First-principles data

With PBE+U, we obtain for EuNd2Se4 (I-42d) a volume of 26.3 Å³/atom.
With MACE-MPA-0 (machine-learned potential), we obtain for Au2NiSn (No. 216) an elastic constant C11 of 114.0 GPa, an elastic constant C12 of 126.0 GPa and an elastic constant C44 of 21.25 GPa.
Calculations on CsKBrI (No. 99) (+2% (100) biaxial strain, out-of-plane dimension fixed) with DFT-PBEsol yield an energy relative to the unstrained cell of 2.161 meV/atom and a mean in-plane stress, positive in tension of 0.381 GPa.
Calculations on HfSnTe2Se2 (No. 5) (under uniaxial strain of +0.75% in the [100] direction) with PET-MAD-S 1.6+D3(BJ) (machine-learned potential) yield a volume of 34.8 Å³/atom.